## calcium tetrafluoroborate in No. 119
r2SCAN results
bulk modulus: 44 GPa

## TiSe3 in P21/m
HSE06 results
calculated least direct gap: 0.71 eV

## Au2 C1 Mo2 O2 in No. 164
r2SCAN results
magnetic moment: 0.00 μB per atom

## O6 Ra4 Ti1 in No. 63
r2SCAN results
magnetic moment: 0.00 μB per atom

## Ba4As2Te in I-42d, (112) surface
r2SCAN results
surface energy: 0.53 J/m²

## LaCo9Ge4 in I4/mcm
r2SCAN results
shear modulus: 52 GPa
Young's modulus: 141 GPa

## Be24 Ge1 Te32 Zn7 in No. 111
r²SCANh results
calculated band gap with spin-orbit coupling: 1.76 eV
density: 5.18 g/cm³
energy above competing phases: 34 meV/atom

## Cu1 Hf1 In1 S4 in No. 74, (110) slab
r²SCAN+rVV10 results
surface energy: 0.68 J/m²